Computed values

Task: estimate the r²SCAN+SOC result for the (100) surface of Ta2MoSi2 in P4/mbm (6.5 Å film).
Answer: E_vac − E_CBM 4.47 eV

Task: estimate the SCAN result for SrHN(100) in Cmcm (d_slab = 12.9 Å).
Answer: E_vac − E_CBM 1.17 eV